Simulation summary

1. galena (PbS) in Fm-3m, interstitial Ru: r2SCAN+rVV10 with HSE06 band edges (remark: a lower state may be missing; this method missed its lab check on levels) zero phonon line (hole capture at charge +1) 0.45 eV, relaxation energy (hole capture at charge +1) 0.46 eV, mean phonon energy (hole capture at charge +1) 17 meV, lower bound on the Huang Rhys factor (hole capture at charge +1) 27.8, classical barrier to nonradiative capture (hole capture at charge +1) 0.00 eV